Simulation summary

| Formula | Space group | System | Theory | Third- to second-order force ratio F_3/F_2 in percent at classical thermal displacements | Percent 4-phonon contribution to τ⁻¹ of heat-carrying phonons | Coherences' conductivity κ_C as a percentage of total lattice thermal conductivity |
|---|---|---|---|---|---|---|
| ZnMn2GeO6 | R3 | for T = 300 K | r²SCAN+U | 14 | 9 | 5 |
| intermetallic CsRbCa2Bi2 | P4mm | for T = 300 K | r²SCAN+rVV10 | 21 | 16 | 3 |
| BaAgP (barium silver phosphide) | P63/mmc | for T = 600 K | r²SCAN+rVV10 | 29 | 20 | 5 |
| Rb2Si2S5 | C2/c | for T = 300 K | r²SCAN+rVV10 | 18 | 16 | 34 |